Simulation summary

Formula & Symmetry & Case & experimental value & Method & Result \\
\hline
CdHgZn2Te4 & Cm & - & - & DFT-HSE06 & lattice constant a 14.87 Å; lattice constant b 4.482 Å; lattice constant c 7.798 Å; density 6.186 g/cm³; mean distance to the nearest neighbour 2.706 Å; β of the conventional cell 99.79 ° \\
palladium diselenide (PdSe$_2$) & Pa$\bar{3}$, no. 205 & at p = 16 GPa & PdSe2 (distorted pyrite-type orthorhombic, Pbca) at ambient pressure: density 6.77 g/cm³ & DFT-PBEsol & lattice constant a 5.908 Å; density 8.514 g/cm³; mean distance to the nearest neighbour 2.453 Å; shortest distance from Pd to its first shell of neighbours 2.453 Å; longest distance from Pd to its first shell of neighbours 2.453 Å; change in volume -11.50 % \\
beryllium sulphide (BeS) & P$\bar{3}$m1, no. 164 & (0001) in-plane biaxial strain of -3% & unstrained BeS (cubic, F-43m): density 2.36 g/cm³ (298 K) & HSE06+D3 & lattice constant a 3.340 Å; lattice constant c 6.185 Å; density 2.283 g/cm³; mean distance to the nearest neighbour 2.033 Å; shortest distance from Be to its first shell of neighbours 2.033 Å; longest distance from Be to its first shell of neighbours 2.187 Å \\
tetragonal strontium hafnate & I4/mcm, no. 140 & (001) in-plane biaxial strain of +1% & unstrained SrHfO3 (perovskite): density 7.74 g/cm³ (from unit-cell volume) & DFT-r2SCAN & lattice constant a 5.800 Å; lattice constant c 8.254 Å; density 7.513 g/cm³; mean distance to the nearest neighbour 2.189 Å; shortest distance from Hf to its first shell of neighbours 2.063 Å; longest distance from Hf to its first shell of neighbours 2.093 Å \\
RhCu$_2$Ga & P4/mmm, no. 123 & +2% strain applied along the [110] axis & - & DFT-r2SCAN & lattice constant a 3.630 Å; lattice constant c 3.873 Å; density 9.754 g/cm³; mean distance to the nearest neighbour 2.539 Å; shortest distance from Cu to its first shell of neighbours 2.539 Å; longest distance from Cu to its first shell of neighbours 2.654 Å \\
zincblende cadmium selenide & F$\bar{4}$3m, no. 216 & -2.4% strain applied along the [111] axis & unstrained CdSe (zinc blende, F-43m): density 5.66 g/cm³; unstrained CdSe (zincblende, F-43m): a = 6.052 Å (300 K) & DFT-r2SCAN & lattice constant a 6.121 Å; density 5.548 g/cm³; mean distance to the nearest neighbour 2.643 Å; shortest distance from Se to its first shell of neighbours 2.643 Å; longest distance from Se to its first shell of neighbours 2.653 Å; mean transverse strain 0.754 % \\
Al$_3$P$_2$As & Imm2, no. 44 & - & - & DFT-r2SCAN & lattice constant a 3.918 Å; lattice constant b 11.75 Å; lattice constant c 5.536 Å; density 2.838 g/cm³; mean distance to the nearest neighbour 2.382 Å \\
K$_2$MgZrS$_4$ & P2/m, no. 10 & - & - & DFT-HSE06 & lattice constant a 6.641 Å; lattice constant b 3.831 Å; lattice constant c 7.593 Å; density 2.896 g/cm³; mean distance to the nearest neighbour 2.717 Å; β of the conventional cell 107.1 ° \\
Cd2Hg4STe5 & P3m1 & - & - & DFT-r2SCAN & lattice constant a 4.574 Å; lattice constant c 22.36 Å; density 6.957 g/cm³; mean distance to the nearest neighbour 2.768 Å \\
NiPtAg$_2$O$_4$ & P2/m, no. 10 & -3% strain applied along the [010] axis & - & DFT-HSE06 & lattice constant a 6.180 Å; lattice constant b 2.843 Å; lattice constant c 6.411 Å; density 8.772 g/cm³; mean distance to the nearest neighbour 1.984 Å; shortest distance from Ni to its first shell of neighbours 1.870 Å \\
MoRu$_2$Si & P4/mmm, no. 123 & - & - & DFT-r2SCAN & lattice constant a 2.861 Å; lattice constant c 6.554 Å; density 10.09 g/cm³; mean distance to the nearest neighbour 2.544 Å; mean distance from Ru to its 13 nearest neighbours 2.706 Å \\
AgSn2As3 & Cc & - & - & DFT-PBEsol & lattice constant a 7.343 Å; lattice constant b 12.81 Å; lattice constant c 7.377 Å; density 5.775 g/cm³; mean distance to the nearest neighbour 2.555 Å; β of the conventional cell 109.1 ° \\